{"compound": "H at an interstitial site in amorphous Ga-Zn oxide (Ga:Zn = 5:1 at. ratio)", "method": "HISS", "remark": "a learned potential made the glass; not checked against measurements; leaves out levels buried in the valence band; some of its traps are shallow in r2SCAN, and may ionise in a larger cell", "standard deviation over sites of the filled Kohn-Sham defect level (charge -1, as a hydroxyl beside two trapped electrons) [eV]": 0.56}
{"compound": "C2H2 adsorbate on Si-terminated RhSi(011) with the MnP structure (lattice axes b < a < c)", "method": "RPBE//rev-vdW-DF2", "remark": "the same calculation in rev-vdW-DF2 missed its lab check", "adsorption energy (negative if bound) [eV]": -1.62, "formation energy (against CH4(g) and H2(g)) [eV]": 2.92}
{"compound": "Σ41 (540)[001] symmetric tilt grain boundary in fcc Ir", "method": "LAK + Landauer transport", "remark": "the same calculation in r2SCAN missed its lab check", "specific resistance [fΩ m²]": 0.322, "mean electron reflection probability [%]": 39.1, "Landauer conductance per area [×10¹⁵ S/m²]": 1.215}
{"compound": "α-AlF3(11-20)", "system": "reaction Al(Me2amd)* + 2 F* → Al vacancy + AlF2(Me2amd)(g) (Me2amd = N,N'-dimethylacetamidinate) at a top Al atom (originally bonded to 5 F), 1.39 nm² cell", "method": "rev-vdW-DF2//r2SCAN+rVV10", "remark": "not checked against measurements", "desorption energy of the etch product [eV]": 3.95}
{"compound": "SnEt4 adsorbed on bare Cu(111)", "system": "coverage 0.67 per nm², intact", "method": "r2SCAN+rVV10", "deformation energy of the surface [eV]": 0.00, "deformation energy of the adsorbate [eV]": 0.03, "interaction energy of the deformed adsorbate and surface [eV]": -0.99, "nonlocal dispersion term of the adsorption energy [eV]": -0.65}
{"compound": "gaseous V(NMe2)", "system": "name: (dimethylamido)vanadium", "method": "ωB97M-V//ωB97X-D3(BJ)", "V 4s share of the extra electron's orbital in the relaxed anion [%]": 75, "share of the extra electron's orbital in the relaxed anion that lies outside the free atoms' occupied shells [%]": 19, "root-mean-square radius of the extra electron's orbital in the relaxed anion [Å]": 2.7}
{"compound": "reaction Ru(C6H6)(chd)* → Ru(cyclo[CCHCHCHCHCH])(chd)* + H* on Ru(0001) precovered with 2.5 CN per nm²", "system": "1.59 nm² cell, chd: 1,3-cyclohexadiene", "method": "harmonic transition-state theory on optB88-vdW//rev-vdW-DF2", "remark": "the same calculation in rev-vdW-DF2 missed its lab check on clean surfaces' barriers; any barrier to entering the layer is left out", "log10 of the reaction probability per collision from the gas (300 °C, if the layer doesn't block it)": 0.0}
{"compound": "amorphous oxide with a metal composition of In:Ga:Zn = 2:1:2", "system": "O atom (neighbours Ga at 1.87 Å (which has 5 O), Zn at 1.97 Å (4 O), In at 2.23 Å (5 O), In at 2.31 Å (6 O); 2.96 Å from the defect) at an O vacancy (charge 0; the missing O was bonded to 2 In and 2 Zn; nearest metals Zn at 1.6 Å, Zn at 1.7 Å, In at 1.9 Å, In at 2.6 Å and Ga at 3.4 Å)", "method": "r2SCAN", "remark": "such values missed their lab check; a learned potential made the glass", "quadrupole coupling C_Q of ¹⁷O [MHz]": -1.72, "field-gradient asymmetry η": 0.78}
{"compound": "amorphous InGaZnO4 of low density (5.24 g/cm³)", "system": "O atom (bonded to 1 In, 1 Ga and 1 Zn; 3.04 Å from the defect) at interstitial H (charge -1; as H on metal; nearest metals In at 1.8 Å, In at 2.9 Å, Zn at 3.3 Å, In at 3.4 Å and Zn at 3.5 Å)", "method": "LAK on r2SCAN geometries", "remark": "such values missed their lab check; a learned potential made the glass; usually not the lowest form at this charge", "quadrupole coupling C_Q of ¹⁷O [MHz]": 4.58}
{"compound": "amorphous WO3 with an OH density of 4.1 nm⁻², as a model of native W oxide", "system": "inhibitor layer of aniline (bound by aniline + OH* → C6H6N* + H2O), surface cell area 1.46 nm²", "method": "optB88-vdW//r2SCAN+rVV10", "remark": "r2SCAN+rVV10 missed its lab check on layers' densities and losses; one patch of a glass that a learned potential made; this layer may not form", "saturation coverage (until sites run out or further molecules gain over 0.5 eV less than the first) [molecules per nm²]": 2.7}
{"compound": "Σ33 (441)[1-10] symmetric tilt grain boundary in bcc Mo", "method": "r2SCAN", "shortest Mo-Mo distance [Å]": 2.43}
{"compound": "GaAs (F-43m) with Be on 3.7% of the Ga sites (8.1×10²⁰ cm⁻³)", "system": "periodic array of neutral dopants, at the undoped r2SCAN lattice, no spin-orbit coupling", "method": "HSE06 on r2SCAN geometries", "remark": "this method missed its lab check", "rise of the absorption edge (undoped host with as many holes in rigid bands) [eV]": 0.480, "optical effective mass (undoped host with as many holes in rigid bands) [m_e]": 0.408, "unscreened plasma energy (undoped host with as many holes in rigid bands) [eV]": 1.66}